DFT results

Q: What does RPBE//rev-vdW-DF2 give for CH3C(O)CHCCH2* → CH3C(O)CHCCH* + H* on Mo(321)?
A: The transition-state energy relative to the adsorbed reactant is 0.28 eV and the apparent activation barrier, referenced to the gas-phase reactant is -2.62 eV.

Task: estimate the RPBE//rev-vdW-DF2 result for the cyclo-CHCHCHCHCHCHCHCH adsorption structure on Cu(111) (remark: the same calculation in rev-vdW-DF2 missed its lab check).
Answer: adsorption energy (negative values indicate binding) 0.15 eV and formation energy w.r.t. CH4(g) + H2(g) 11.65 eV

Task: estimate the CCSD(T)//ωB97X-D3(BJ) result for the gas-phase dissociation NbMe4 → NbMe3 + CH3 (remark: not checked against measurements).
Answer: bond dissociation energy at 0 K 2.88 eV

Task: estimate the HSE06 result for a vacancy of Mg next to a vacancy of O in MgO (space group Fm-3m) (charge -1, spin 1/2, about C4v symmetry, nucleus: O with 6 Mg at 2.09 to 2.13 Å, 3.66 Å from the atom with the most spin, mean of 4 alike).
Answer: ¹⁷O principal hyperfine coupling constant (smallest in magnitude) -13.9 MHz, ¹⁷O HFC principal value Aii (second largest in magnitude) -13.9 MHz, largest-magnitude principal value of the ¹⁷O hyperfine tensor -22.2 MHz and core-polarisation term of the isotropic ¹⁷O HFCC 1.89 MHz

Q: What does r2SCAN-D4//ωB97X-D3(BJ) give for the gas-phase ion-pair formation e⁻ + C2F2 → CF⁺ + CF⁻ + e⁻ (parent molecule: difluoroacetylene) (remark: not checked against measurements)?
A: The thermochemical reaction threshold ΔE(0 K) is 13.64 eV.

Task: estimate the r2SCAN+rVV10 result for a single Rh adatom at an A step (with a square microfacet), with W in every second site of its edge, of Rh(111) (remark: the slab's magnetism may be an artefact; the added element's arrangement is assumed).
Answer: step-foot site energy referenced to the terrace -1.603 eV

Task: estimate the HSE06 result for wurtzite-structure ZnO with 2.08% cation-site occupancy by silicon and 2.08% charge-compensating metal-site vacancies (fully relaxed, single Zn46SiO48 SQS) (remark: not checked against measurements).
Answer: piezoelectric coupling coefficient kt^2 7.0 %

Q: What does HSE06 give for a P atom occupying an O lattice site in zircon-type HfSiO4 (remark: the host's gap may be too narrow; not checked against measurements)?
A: The E(+3/+1) - E_VBM is 2.87 eV, the E_CBM - E(+3/+1) is 4.35 eV, the E(+1/0) - E_VBM is 3.50 eV, the donor ionization energy (+1/0) is 3.72 eV, the acceptor ionization energy (0/-1) is 4.05 eV and the E_CBM - E(0/-1) is 3.16 eV.

Task: estimate the PBE0-D3(BJ) on r2SCAN+rVV10 geometries result for the reaction La-O + HF → La-F + H-O of one molecule with one La-O bond in amorphous La2Si2O7 (lowest found in a search over such bonds) (remark: the same calculation in r2SCAN+rVV10 missed its lab check on reaction energies; a learned potential made the glass; the search is unsure in glasses with a metal; the attacked bond doesn't fully break).
Answer: energy of the product minus that of the free molecule plus the empty glass -2.46 eV

Task: estimate the r2SCAN+rVV10 result for the reaction Ti-O + H2O → Ti-OH + H-O of one molecule with one Ti-O bond in amorphous-phase TiO2 (at one 1.82 Å bond picked for a low product, with the attacked Ti bonded to 5 O, and the leaving O to 2 Ti at an angle of 146° to the bond, at the transition state) (remark: a learned potential made the glass; other bonds change too; the attacked bond doesn't fully break).
Answer: Bader charge on Ti at the site of attack 2.28 e, QTAIM charge of the leaving O atom -1.24 e, QTAIM charge of the molecule's O atom -1.27 e and q_Bader(transferred H) 0.61 e

Q: What does r2SCAN+rVV10 give for a surface O atom (bonded to 2 Ir, and to Ta of the adsorbate; 0.5 Å above the adsorbate-free surface's top heavy atom) beside reacted Ta(NMe2)5 (split into C10H28N5Ta (on Ir and O) and 2 × H (on Ir)) on Ir(111) slab with a p(2×2) array of O adatoms in threefold fcc positions (¼ monolayer) (θ = 0.98 nm⁻²) (remark: other products may be lower)?
A: The smallest bond length d(O–Ir) is 2.12 Å, the O-Ir bond length (max) is 2.13 Å and the d(O–Ta_ads) is 1.99 Å.

Task: estimate the r2SCAN ΔSCF on r2SCAN+rVV10 geometries result for a surface Ti atom (bonded to 8 Si, and to F of the adsorbate; level with the adsorbate-free surface's top heavy atom) beside intact adsorbed CHF3 on bare C54-phase TiSi2(001) (θ = 0.64 nm⁻²) (remark: its lab check passed, but had no case like this; the thin slab distorts; the surface is metastable, as it has a lower form; its calibration, in a metal, may not carry over).
Answer: Ti 2p3/2 XPS peak position on a Fermi-referenced binding-energy scale calibrated with one measured line 453.91 eV

Q: What does RPBE on rescaled r2SCAN geometries give for (0001) cleavage with Ca replacing Ru atoms at the fracture plane in Ru (space group P6_3/mmc) (3.95 Ca atoms/nm² (1 per 4 primitive surface cells), charge-neutral supercell, cleaved between atomic layers 2.13 Å apart) (remark: not checked against measurements)?
A: The relaxed work of separation W_sep (both surfaces combined) is 2.75 J m⁻².

Q: What does CCSD(T)//ωB97X-D3(BJ) give for the gas-phase dissociative ionization e⁻ + GaH2(AsH3) → GaH(AsH3) + H⁺ + 2 e⁻ (remark: not checked against measurements)?
A: The thermochemical reaction threshold ΔE(0 K) is 15.43 eV.

Task: estimate the PBEsol with a finer k-mesh on r2SCAN+rVV10 geometries result for a shorted capacitor of tetragonal (P4mm) PbTiO3 (001) between Rh-ended RhAl(001) electrodes (16 cation planes thick, ending in TiO2 below and PbO above, CsCl-type RhAl strained to fit the film, abrupt single-domain model, polarized toward the top interface) (remark: the same calculation in HSE06 missed its lab check; the electrode is strained by up to 7.8%).
Answer: φBn at the interface where P points from the electrode into the film 0.83 eV, electron injection barrier at the electrode to which the polarization points 0.55 eV, p-type Schottky barrier with polarisation pointing away from the interface 0.85 eV and φBp at the interface where P points from the film into the electrode 1.14 eV

Task: estimate the r2SCAN+rVV10 result for vacancy-compensated Gd-doped ZrO2 (monoclinic, P21/c) with 6.25% Gd on cation sites and 1.56% vacancies on O sites (in-plane cell vectors of the polar phase's (001) plane scaled by -3% biaxial strain, own orientation of lowest energy, one special quasi-random Zr30Gd2O63 cell) (remark: the monoclinic phase is strongly distorted).
Answer: CN_eff(Gd) 6.6, mean bond distance of Gd to its bonded neighbours 2.278 Å, CN_eff(Zr) 6.4, mean bond distance of Zr to its bonded neighbours 2.110 Å, CN_eff(O) 3.3 and mean bond distance of O to its bonded neighbours 2.118 Å